In–Ge–Te glass (5 at.% In, 37 at.% Ge and 58 at.% Te)
functional: r2SCAN with HSE06's shift
remark: a learned potential made the glass; this method failed a lab check: Tauc gap, between like materials
calculated optical gap E_opt from Tauc extrapolation: 0.366 eV

Ge–Se–S glass (38 at.% Ge, 29 at.% Se and 33 at.% S)
functional: r2SCAN with HSE06's shift
remark: a learned potential made the glass; this method failed a lab check: Tauc gap, between like materials
calculated optical gap E_opt from Tauc extrapolation: 1.738 eV

AlHfSrYOx glass (Al:Hf:Sr:Y = 39:25:21:15)
functional: r2SCAN with HSE06's shift
remark: a learned potential made the glass
calculated optical gap E_opt from Tauc extrapolation: 5.621 eV
real part of the refractive index at 633 nm: 1.845

Hf-Al-O-N glass (cation ratio Hf:Al = 58:42, N/(N+O) = 0.39)
functional: r2SCAN with HSE06's shift
remark: a learned potential made the glass
calculated optical gap E_opt from Tauc extrapolation: 3.781 eV
real part of the refractive index at 633 nm: 2.224

amorphous Zr75Al15Ta10 oxide
functional: r2SCAN with HSE06's shift
remark: a learned potential made the glass
calculated optical gap E_opt from Tauc extrapolation: 5.124 eV
real part of the refractive index at 633 nm: 2.107

SnGaWOx glass (Sn:Ga:W = 70:18:12)
functional: r2SCAN with HSE06's shift
remark: a learned potential made the glass
calculated optical gap E_opt from Tauc extrapolation: 3.160 eV
real part of the refractive index at 633 nm: 2.017

HfAlMgOx glass (Hf:Al:Mg = 67:23:10)
functional: r2SCAN with HSE06's shift
remark: a learned potential made the glass
calculated optical gap E_opt from Tauc extrapolation: 5.645 eV
real part of the refractive index at 633 nm: 1.986

HfLuOx glass (Hf:Lu = 68:32)
functional: r2SCAN with HSE06's shift
remark: a learned potential made the glass
calculated optical gap E_opt from Tauc extrapolation: 5.467 eV
real part of the refractive index at 633 nm: 2.054

amorphous Ge37Sb22Te41
functional: r2SCAN with HSE06's shift
remark: a learned potential made the glass; this method failed a lab check: Tauc gap, between like materials
calculated optical gap E_opt from Tauc extrapolation: 0.321 eV

Ge–Se–S glass (24 at.% Ge, 56 at.% Se and 20 at.% S)
functional: r2SCAN with HSE06's shift
remark: a learned potential made the glass; this method failed a lab check: Tauc gap, between like materials
calculated optical gap E_opt from Tauc extrapolation: 1.932 eV

Si-Al-O-N glass (cation ratio Si:Al = 87:13, N/(N+O) = 0.61)
functional: r2SCAN with HSE06's shift
remark: a learned potential made the glass
calculated optical gap E_opt from Tauc extrapolation: 5.072 eV
real part of the refractive index at 633 nm: 1.857

Sb–Te glass (31 at.% Sb and 69 at.% Te)
functional: r2SCAN with HSE06's shift
remark: a learned potential made the glass; this method failed a lab check: Tauc gap, between like materials
calculated optical gap E_opt from Tauc extrapolation: 0.604 eV